Calculated properties

Task: estimate the binary-encounter-Bethe (BEB) theory on G0W0 levels//ωB97X-D3(BJ) result for gaseous W(O)H2 (name: dihydridooxotungsten) (remark: not checked against measurements).
Answer: total electron-impact ionization cross section Q_ion(10 eV) 0.0585 Å², total electron-impact ionization cross section Q_ion(12 eV) 0.431 Å², total electron-impact ionization cross section Q_ion(15 eV) 1.48 Å², total electron-impact ionization cross section Q_ion(20 eV) 3.42 Å², total electron-impact ionization cross section Q_ion(30 eV) 5.73 Å² and total electron-impact ionization cross section Q_ion(50 eV) 7.39 Å²

Task: estimate the binary-encounter-Bethe (BEB) theory on Hartree-Fock orbitals with an ωB97M-V threshold result for gaseous CoCl2(thf) (name: dichloro(tetrahydrofuran)cobalt) (remark: not checked against measurements).
Answer: total electron-impact ionization cross section Q_ion(10 eV) 0.0327 Å², total electron-impact ionization cross section Q_ion(12 eV) 0.374 Å², total electron-impact ionization cross section Q_ion(15 eV) 2.30 Å², total electron-impact ionization cross section Q_ion(20 eV) 6.27 Å², total electron-impact ionization cross section Q_ion(30 eV) 12.4 Å² and total electron-impact ionization cross section Q_ion(50 eV) 17.9 Å²

Q: What does binary-encounter-Bethe (BEB) theory on G0W0 levels//ωB97X-D3(BJ) give for gaseous RhMe3 (name: trimethylrhodium) (remark: not checked against measurements)?
A: The total electron-impact ionization cross section Q_ion(10 eV) is 0.622 Å², the total electron-impact ionization cross section Q_ion(12 eV) is 1.76 Å², the total electron-impact ionization cross section Q_ion(15 eV) is 4.03 Å², the total electron-impact ionization cross section Q_ion(20 eV) is 8.14 Å², the total electron-impact ionization cross section Q_ion(30 eV) is 13.5 Å² and the total electron-impact ionization cross section Q_ion(50 eV) is 17.4 Å².

Task: estimate the binary-encounter-Bethe (BEB) theory on G0W0 levels//ωB97X-D3(BJ) result for gaseous SbH2(OEt) (name: ethoxodihydridoantimony) (remark: not checked against measurements).
Answer: total electron-impact ionization cross section Q_ion(10 eV) 0.0146 Å², total electron-impact ionization cross section Q_ion(12 eV) 0.637 Å², total electron-impact ionization cross section Q_ion(15 eV) 2.21 Å², total electron-impact ionization cross section Q_ion(20 eV) 5.23 Å², total electron-impact ionization cross section Q_ion(30 eV) 9.44 Å² and total electron-impact ionization cross section Q_ion(50 eV) 12.6 Å²

Task: estimate the binary-encounter-Bethe (BEB) theory on G0W0 levels//ωB97X-D3(BJ) result for gaseous SbCl3(NHMe2) (name: trichloro(dimethylamine)antimony) (remark: not checked against measurements).
Answer: total electron-impact ionization cross section Q_ion(10 eV) 0.0849 Å², total electron-impact ionization cross section Q_ion(12 eV) 0.952 Å², total electron-impact ionization cross section Q_ion(15 eV) 4.02 Å², total electron-impact ionization cross section Q_ion(20 eV) 9.66 Å², total electron-impact ionization cross section Q_ion(30 eV) 17.3 Å² and total electron-impact ionization cross section Q_ion(50 eV) 23.1 Å²

Task: estimate the binary-encounter-Bethe (BEB) theory on G0W0 levels//ωB97X-D3(BJ) result for gaseous Ag(O2CH) (name: (formato)silver) (remark: not checked against measurements).
Answer: total electron-impact ionization cross section Q_ion(10 eV) 0.0186 Å², total electron-impact ionization cross section Q_ion(12 eV) 0.420 Å², total electron-impact ionization cross section Q_ion(15 eV) 1.51 Å², total electron-impact ionization cross section Q_ion(20 eV) 3.83 Å², total electron-impact ionization cross section Q_ion(30 eV) 7.15 Å² and total electron-impact ionization cross section Q_ion(50 eV) 10.2 Å²

Task: estimate the binary-encounter-Bethe (BEB) theory on G0W0 levels//ωB97X-D3(BJ) result for gaseous Ir(SiH3)(CO)2 (name: dicarbonyl(silyl)iridium) (remark: not checked against measurements).
Answer: total electron-impact ionization cross section Q_ion(10 eV) 0.497 Å², total electron-impact ionization cross section Q_ion(12 eV) 1.60 Å², total electron-impact ionization cross section Q_ion(15 eV) 3.77 Å², total electron-impact ionization cross section Q_ion(20 eV) 7.52 Å², total electron-impact ionization cross section Q_ion(30 eV) 12.9 Å² and total electron-impact ionization cross section Q_ion(50 eV) 17.0 Å²

Q: What does binary-encounter-Bethe (BEB) theory on G0W0 levels//ωB97X-D3(BJ) give for gaseous Hguan (name: N,N'-diisopropyl-N'',N''-dimethylguanidine) (remark: not checked against measurements)?
A: The total electron-impact ionization cross section Q_ion(10 eV) is 0.555 Å², the total electron-impact ionization cross section Q_ion(12 eV) is 1.48 Å², the total electron-impact ionization cross section Q_ion(15 eV) is 4.45 Å², the total electron-impact ionization cross section Q_ion(20 eV) is 11.6 Å², the total electron-impact ionization cross section Q_ion(30 eV) is 22.3 Å² and the total electron-impact ionization cross section Q_ion(50 eV) is 31.1 Å².

Task: estimate the binary-encounter-Bethe (BEB) theory on G0W0 levels//ωB97X-D3(BJ) result for gaseous CHBrI (name: bromoiodomethyl radical) (remark: not checked against measurements).
Answer: total electron-impact ionization cross section Q_ion(10 eV) 0.199 Å², total electron-impact ionization cross section Q_ion(12 eV) 1.16 Å², total electron-impact ionization cross section Q_ion(15 eV) 3.18 Å², total electron-impact ionization cross section Q_ion(20 eV) 6.18 Å², total electron-impact ionization cross section Q_ion(30 eV) 9.80 Å² and total electron-impact ionization cross section Q_ion(50 eV) 12.1 Å²

Task: estimate the binary-encounter-Bethe (BEB) theory on G0W0 levels//ωB97X-D3(BJ) result for gaseous IrS3 (name: iridium trisulfide) (remark: not checked against measurements; spin-contaminated).
Answer: total electron-impact ionization cross section Q_ion(10 eV) 0.179 Å², total electron-impact ionization cross section Q_ion(12 eV) 1.47 Å², total electron-impact ionization cross section Q_ion(15 eV) 4.26 Å², total electron-impact ionization cross section Q_ion(20 eV) 8.46 Å², total electron-impact ionization cross section Q_ion(30 eV) 13.6 Å² and total electron-impact ionization cross section Q_ion(50 eV) 17.1 Å²

Q: What does binary-encounter-Bethe (BEB) theory on G0W0 levels//ωB97X-D3(BJ) give for gaseous WFCl3 (name: trichlorofluorotungsten) (remark: not checked against measurements)?
A: The total electron-impact ionization cross section Q_ion(10 eV) is 0.209 Å², the total electron-impact ionization cross section Q_ion(12 eV) is 0.505 Å², the total electron-impact ionization cross section Q_ion(15 eV) is 2.16 Å², the total electron-impact ionization cross section Q_ion(20 eV) is 5.98 Å², the total electron-impact ionization cross section Q_ion(30 eV) is 11.1 Å² and the total electron-impact ionization cross section Q_ion(50 eV) is 15.1 Å².

Task: estimate the binary-encounter-Bethe (BEB) theory on G0W0 levels//ωB97X-D3(BJ) result for gaseous GeMe3(SiMe3) (name: trimethyl(trimethylsilyl)germane) (remark: not checked against measurements).
Answer: total electron-impact ionization cross section Q_ion(10 eV) 0.243 Å², total electron-impact ionization cross section Q_ion(12 eV) 1.38 Å², total electron-impact ionization cross section Q_ion(15 eV) 4.24 Å², total electron-impact ionization cross section Q_ion(20 eV) 11.0 Å², total electron-impact ionization cross section Q_ion(30 eV) 20.0 Å² and total electron-impact ionization cross section Q_ion(50 eV) 26.5 Å²

Q: What does binary-encounter-Bethe (BEB) theory on Hartree-Fock orbitals with an ωB97M-V threshold give for gaseous MoCl2(NCMe) (name: (acetonitrile)dichloromolybdenum) (remark: not checked against measurements)?
A: The total electron-impact ionization cross section Q_ion(10 eV) is 0.109 Å².

Task: estimate the binary-encounter-Bethe (BEB) theory on G0W0 levels//ωB97X-D3(BJ) result for gaseous Si(nPr)Cl2 (name: dichloro(propyl)silicon) (remark: not checked against measurements).
Answer: total electron-impact ionization cross section Q_ion(10 eV) 0.170 Å², total electron-impact ionization cross section Q_ion(12 eV) 0.487 Å², total electron-impact ionization cross section Q_ion(15 eV) 2.59 Å², total electron-impact ionization cross section Q_ion(20 eV) 7.13 Å², total electron-impact ionization cross section Q_ion(30 eV) 13.4 Å² and total electron-impact ionization cross section Q_ion(50 eV) 18.1 Å²

Task: estimate the binary-encounter-Bethe (BEB) theory on G0W0 levels//ωB97X-D3(BJ) result for gaseous IMe (name: 1,3-dimethylimidazol-2-ylidene) (remark: not checked against measurements).
Answer: total electron-impact ionization cross section Q_ion(10 eV) 0.505 Å², total electron-impact ionization cross section Q_ion(12 eV) 1.42 Å², total electron-impact ionization cross section Q_ion(15 eV) 2.89 Å², total electron-impact ionization cross section Q_ion(20 eV) 6.33 Å², total electron-impact ionization cross section Q_ion(30 eV) 11.6 Å² and total electron-impact ionization cross section Q_ion(50 eV) 16.0 Å²

Task: estimate the binary-encounter-Bethe (BEB) theory on G0W0 levels//ωB97X-D3(BJ) result for gaseous RuBr2 (name: ruthenium dibromide) (remark: not checked against measurements).
Answer: total electron-impact ionization cross section Q_ion(10 eV) 0.00282 Å², total electron-impact ionization cross section Q_ion(12 eV) 0.937 Å², total electron-impact ionization cross section Q_ion(15 eV) 3.47 Å², total electron-impact ionization cross section Q_ion(20 eV) 7.05 Å², total electron-impact ionization cross section Q_ion(30 eV) 11.2 Å² and total electron-impact ionization cross section Q_ion(50 eV) 13.9 Å²